Calculated properties

With HISS, we obtain for Sn on Hf's site next to interstitial H in monoclinic HfO2 (P21/c) (net spin 0 μB at charge +1 and 1 μB at charge 0) (remark: one charge is never the lowest (negative U); such values missed their lab check) a Franck–Condon relaxation energy in charge state +1 after a vertical transition from charge state 0 of 1.54 eV, a mean number of phonons emitted (Huang–Rhys factor) on relaxing in charge state +1 from the charge 0 geometry of 28, an effective vibrational energy ħΩ of the charge +1 state along the +1/0 configuration coordinate of 51 meV, a Franck–Condon relaxation energy in charge state 0 after a vertical transition from charge state +1 of 1.29 eV, a mean number of phonons emitted (Huang–Rhys factor) on relaxing in charge state 0 from the charge +1 geometry of 27 and an effective vibrational energy ħΩ of the charge 0 state along the +1/0 configuration coordinate of 43 meV. Calculations on interstitial F in bixbyite In2O3 (Ia-3) (net spin 1 μB at charge 0 and 0 μB at charge -1) with HSE06 (remark: from an extrapolated curve; such values missed their lab check) yield a Franck–Condon relaxation energy in charge state 0 after a vertical transition from charge state -1 of 1.26 eV. With DD-r²SCAN, we obtain for the Ge–H complex (Ge_{C}–Hᵢ) in diamond (carbon) (net spin 1 μB at charge 0 and 0 μB at charge -1, in a metastable form at charge 0) (remark: the pair isn't bound at some charges; such values missed their lab check) a Franck–Condon relaxation energy in charge state 0 after a vertical transition from charge state -1 of 0.15 eV, a mean number of phonons emitted (Huang–Rhys factor) on relaxing in charge state 0 from the charge -1 geometry of 1.8, an effective vibrational energy ħΩ of the charge 0 state along the 0/-1 configuration coordinate of 79 meV, a Franck–Condon relaxation energy in charge state -1 after a vertical transition from charge state 0 of 0.16 eV, a mean number of phonons emitted (Huang–Rhys factor) on relaxing in charge state -1 from the charge 0 geometry of 1.9 and an effective vibrational energy ħΩ of the charge -1 state along the 0/-1 configuration coordinate of 84 meV. Calculations on interstitial Ga in zinc-blende GaP (F-43m) (net spin 0 μB at charge +1 and 1 μB at charge 0) with DD-r²SCAN (remark: one charge is never the lowest (negative U); such values missed their lab check) yield a Franck–Condon relaxation energy in charge state +1 after a vertical transition from charge state 0 of 1.02 eV. Calculations on the As–C complex (As_{Si}–C_{O}) in alpha-quartz silica (P3₂21) (net spin 0 μB at charge -1 and 1 μB at charge -2, in a metastable form at charge -1) with HISS (remark: it has rearranged away from the named sites; one charge is never the lowest (negative U); the pair isn't bound at some charges; such values missed their lab check) yield a Franck–Condon relaxation energy in charge state -1 after a vertical transition from charge state -2 of 2.53 eV, a mean number of phonons emitted (Huang–Rhys factor) on relaxing in charge state -1 from the charge -2 geometry of 85, an effective vibrational energy ħΩ of the charge -1 state along the -1/-2 configuration coordinate of 27 meV, an effective vibrational energy ħΩ of the charge -2 state along the -1/-2 configuration coordinate of 30 meV and an emission linewidth at 0 K for hole capture by the -2 charge state of 0.65 eV. Calculations on a Sb monovacancy in cubic gallium antimonide (net spin 0 μB at charge +1 and 1 μB at charge 0) with HISS (remark: one charge is never the lowest (negative U); such values missed their lab check) yield a Franck–Condon relaxation energy in charge state +1 after a vertical transition from charge state 0 of 0.42 eV and a Franck–Condon relaxation energy in charge state 0 after a vertical transition from charge state +1 of 0.28 eV. Calculations on a Pt-on-Al substitution in wurtzite aluminum nitride (P6₃mc) (net spin 2 μB at charge -1 and 1 μB at charge -2) with r2SCAN (remark: such values missed their lab check) yield a Franck–Condon relaxation energy in charge state -1 after a vertical transition from charge state -2 of 0.86 eV, a mean number of phonons emitted (Huang–Rhys factor) on relaxing in charge state -1 from the charge -2 geometry of 40, an effective vibrational energy ħΩ of the charge -1 state along the -1/-2 configuration coordinate of 17 meV, a Franck–Condon relaxation energy in charge state -2 after a vertical transition from charge state -1 of 0.77 eV, a mean number of phonons emitted (Huang–Rhys factor) on relaxing in charge state -2 from the charge -1 geometry of 33 and an effective vibrational energy ħΩ of the charge -2 state along the -1/-2 configuration coordinate of 18 meV. With DD-r²SCAN, we obtain for the O–Sc complex (O_{C}–Sc_{Si}) in 4H-silicon carbide (on the hexagonal site of C and the quasi-cubic site of Si, net spin 0 μB at charge +1 and 1 μB at charge 0) (remark: from an extrapolated curve; such values missed their lab check) a Franck–Condon relaxation energy in charge state 0 after a vertical transition from charge state +1 of 1.07 eV and a mean number of phonons emitted (Huang–Rhys factor) on relaxing in charge state 0 from the charge +1 geometry of 25. Calculations on a N-on-O substitution in monoclinic zirconia (P2₁/c) (on the O site with 3 Zr neighbours at a mean 2.09 Å, net spin 1 μB at charge +4 and 0 μB at charge +3, in a metastable form at charge +3) with HSE06 (remark: it has rearranged away from the named sites; one charge is never the lowest (negative U); such values missed their lab check) yield a Franck–Condon relaxation energy in charge state +4 after a vertical transition from charge state +3 of 1.74 eV, a mean number of phonons emitted (Huang–Rhys factor) on relaxing in charge state +4 from the charge +3 geometry of 44, an effective vibrational energy ħΩ of the charge +4 state along the +4/+3 configuration coordinate of 36 meV, a Franck–Condon relaxation energy in charge state +3 after a vertical transition from charge state +4 of 1.78 eV, a mean number of phonons emitted (Huang–Rhys factor) on relaxing in charge state +3 from the charge +4 geometry of 31 and an effective vibrational energy ħΩ of the charge +3 state along the +4/+3 configuration coordinate of 53 meV. With DD-r²SCAN, we obtain for the S–vacancy complex (S_{O}–V_{Ga}) in β-gallium oxide (C2/m) (on the Ga site with 4 O neighbours at a mean 1.84 Å and the O site with 3 Ga neighbours at a mean 1.87 Å, net spin 0 μB at charge +3 and 1 μB at charge +2) (remark: it has rearranged away from the named sites; the same atoms are lower as another defect; one charge is never the lowest (negative U); from an extrapolated curve; such values missed their lab check) a Franck–Condon relaxation energy in charge state +2 after a vertical transition from charge state +3 of 1.69 eV. With DD-r²SCAN, we obtain for a C-on-Al substitution in corundum (alumina) (net spin 1 μB at charge -2 and 2 μB at charge -3) (remark: one charge is never the lowest (negative U); the spin is unsure; such values missed their lab check) a Franck–Condon relaxation energy in charge state -2 after a vertical transition from charge state -3 of 1.64 eV, a mean number of phonons emitted (Huang–Rhys factor) on relaxing in charge state -2 from the charge -3 geometry of 28, an effective vibrational energy ħΩ of the charge -2 state along the -2/-3 configuration coordinate of 52 meV, a Franck–Condon relaxation energy in charge state -3 after a vertical transition from charge state -2 of 2.03 eV, a mean number of phonons emitted (Huang–Rhys factor) on relaxing in charge state -3 from the charge -2 geometry of 26 and an effective vibrational energy ħΩ of the charge -3 state along the -2/-3 configuration coordinate of 74 meV. With HSE06, we obtain for a Sr-on-La substitution in rhombohedral lanthanum aluminate (net spin 1 μB at charge 0 and 0 μB at charge -1) (remark: from an extrapolated curve; such values missed their lab check) a Franck–Condon relaxation energy in charge state 0 after a vertical transition from charge state -1 of 0.81 eV and a mean number of phonons emitted (Huang–Rhys factor) on relaxing in charge state 0 from the charge -1 geometry of 26. Calculations on a Re-on-Sn substitution in rutile tin dioxide (P4₂/mnm) (net spin 1 μB at charge +2 and 2 μB at charge +1) with HISS (remark: such values missed their lab check) yield a Franck–Condon relaxation energy in charge state +2 after a vertical transition from charge state +1 of 0.98 eV, a mean number of phonons emitted (Huang–Rhys factor) on relaxing in charge state +2 from the charge +1 geometry of 17, an effective vibrational energy ħΩ of the charge +2 state along the +2/+1 configuration coordinate of 52 meV, a Franck–Condon relaxation energy in charge state +1 after a vertical transition from charge state +2 of 0.94 eV, a mean number of phonons emitted (Huang–Rhys factor) on relaxing in charge state +1 from the charge +2 geometry of 17 and an effective vibrational energy ħΩ of the charge +1 state along the +2/+1 configuration coordinate of 51 meV. Calculations on Mg on Hf's site next to a vacancy of O in HfZrO4 (Pc) (on the O site with 2 Hf + 1 Zr neighbours at a mean 2.11 Å, net spin 1 μB at charge +1 and 0 μB at charge 0) with HSE06 (remark: one charge is never the lowest (negative U); from an extrapolated curve; such values missed their lab check) yield a Franck–Condon relaxation energy in charge state +1 after a vertical transition from charge state 0 of 1.20 eV and a mean number of phonons emitted (Huang–Rhys factor) on relaxing in charge state +1 from the charge 0 geometry of 31. Calculations on the Li–F complex (Li_{Zn}–Fᵢ) in monoclinic IGZO (P2/m) (with its cations ordered, net spin 4 μB at charge +2 and 3 μB at charge +1) with DD-r²SCAN (remark: the same atoms are lower as another defect; from an extrapolated curve; such values missed their lab check) yield a Franck–Condon relaxation energy in charge state +2 after a vertical transition from charge state +1 of 1.05 eV and a mean number of phonons emitted (Huang–Rhys factor) on relaxing in charge state +2 from the charge +1 geometry of 37. Calculations on In on Si's site next to Te on Si's site in diamond cubic Si (Fd-3m) (net spin 0 μB at charge +1 and 1 μB at charge 0) with HISS (remark: depends on the cell's size; such values missed their lab check) yield a Franck–Condon relaxation energy in charge state +1 after a vertical transition from charge state 0 of 0.04 eV, a mean number of phonons emitted (Huang–Rhys factor) on relaxing in charge state +1 from the charge 0 geometry of 2.3, an effective vibrational energy ħΩ of the charge +1 state along the +1/0 configuration coordinate of 16 meV, a Franck–Condon relaxation energy in charge state 0 after a vertical transition from charge state +1 of 0.03 eV, a mean number of phonons emitted (Huang–Rhys factor) on relaxing in charge state 0 from the charge +1 geometry of 2.0 and an effective vibrational energy ħΩ of the charge 0 state along the +1/0 configuration coordinate of 13 meV.